We ran PBEsol ΔSCF on r²SCAN+rVV10 geometries on a B atom (bonded to 3 F, and to O of the surface) of intact adsorbed BF3 on amorphous HfO2 surface at a coverage of 6.7 F atoms per nm² (adsorption density 0.84 nm⁻²) (remark: its lab check passed, but had no case like this; one small patch, and a learned potential made the glass; the surface is metastable, as it has a lower form) and found that its B 1s binding energy (referenced to the vacuum level of the adsorbate-free surface, calibrated to one measured line) is 199.72 eV.